First-principles data

ordered Zr2In0.5Al0.5 (space group #187) | PET-OMat-S (machine-learned potential) | Voigt–Reuss–Hill shear modulus: 49.85 GPa | VRH-averaged elastic modulus E: 128.1 GPa | elastic stiffness c11: 169.8 GPa | elastic stiffness c12: 89.46 GPa | elastic stiffness c13: 46.98 GPa | elastic stiffness c33: 189.8 GPa
Cs3KRb2Au3Br3 (space group Cm), on the lattice of Cs3KRb2Au3Cl3 | PBEsol (remark: without LO-TO splitting) | ω_max(Γ): 117 1/cm
In4RbI5 (space group #87) | r2SCAN (remark: without LO-TO splitting) | ω_max(Γ): 106 1/cm
NdCuP2 (space group I-4m2) | PBEsol | mass density: 6.314 g/cm^3 | mean nearest-neighbor separation: 2.431 angstrom | unit-cell parameter a: 3.926 angstrom | lattice parameter c: 9.204 angstrom | mean distance between the neodymium site and the 12 closest atoms: 3.001 angstrom
MgCaSrAsSb (space group #36) | PBEsol (remark: doubtful: two programs disagree under PBEsol) | harmonic average of the effective mass of holes over crystal directions: 1.306 m₀
PdPtAgAl (space group I4/mmm) | r2SCAN | average DOS within approximately ±0.2 eV of the Fermi level: 0.259 states/eV per atom
AlSiP (space group #160), +1.5% (11-20) biaxial strain | PBEsol | calculated min. direct gap: 1.678 eV
Zn3CdSeTe3 (space group #38), +1% (010) biaxial strain | r2SCAN (remark: doubtful) | static εr: 10.7
V5Ti (space group #10) | HSE06 | average DOS within approximately ±0.4 eV of the Fermi level: 1.100 states/eV per atom
PbSi2Ge2 (space group Cm), on the lattice of SnSi2Ge2 | HSE12s | calculated min. direct gap: 0.474 eV
SnCu2Cl6 (space group #146) | rVV10 (remark: without LO-TO splitting) | ω_max(Γ): 271 1/cm
Lu2YF3Br6 (space group #12), +1% strain along the [001] axis, no transverse cell relaxation | r2SCAN+SOC | calculated bandgap: 4.07 eV
Ag3Au (space group #139), -2% (001) biaxial strain | HSE06 (remark: without LO-TO splitting) | ω_max(Γ): 154 1/cm
GaZr4Si (space group #97) | LDA (remark: doubtful: it includes the strain energy of another functional's geometry) | E_f: -0.67 eV/atom
GaZnHf2 (space group #225) | r2SCAN+SOC (remark: doubtful: it includes the strain energy of another functional's geometry) | E_f: -0.28 eV/atom
CdSb2 (space group #98), -1.5% (110) biaxial strain | r2SCAN | unit-cell parameter a: 8.688 angstrom | lattice parameter c: 4.997 angstrom | mass density: 6.270 g/cm^3 | mean nearest-neighbor separation: 2.847 angstrom | shortest Cd–X distance (X in the first shell): 2.886 angstrom | longest Cd–X distance (X = first-shell neighbor): 2.901 angstrom
Mg2SiGeO6 (space group #12) | SevenNet-l3i5 (machine-learned potential) | volume per atom: 8.9 Å³ per atom
Ga2CuPd4Sc (space group #123) | rev-vdW-DF2 | average DOS within approximately ±0.2 eV of the Fermi level: 0.495 states/eV per atom
AlAuTe2 (space group #166) | SCAN (remark: doubtful: it includes the strain energy of another functional's geometry) | E_f: -0.26 eV/atom
Rb6OTe2 (space group #164) | r2SCAN | mass density: 3.873 g/cm^3 | mean nearest-neighbor separation: 2.957 angstrom | unit-cell parameter a: 7.880 angstrom | lattice parameter c: 6.251 angstrom | first-shell ⟨d⟩ at the Rb site: 2.728 angstrom
CaS2 (space group Immm) | MACE-MPA-0 (machine-learned potential) | lowest zone-centre optic mode frequency (negative when imaginary): 131.9 1/cm
Ti5HfN6 (space group #123) | r2SCAN | volume per atom: 9.9 Å³ per atom
indium orthovanadate (space group #63), +1.6% strain along the [100] axis, no transverse cell relaxation | r2SCAN | static εr: 9.1
Mg4ZnTe5 (space group I-4m2) | PET-OMat-S (machine-learned potential) | elastic stiffness c44: 17.68 GPa | Voigt-Reuss-Hill Poisson ratio ν_VRH: 0.336 | longitudinal sound speed in the polycrystalline material: 3.660 km/s | transverse sound velocity vt of the polycrystalline aggregate: 1.821 km/s | Debye temperature from elastic constants: 188.7 K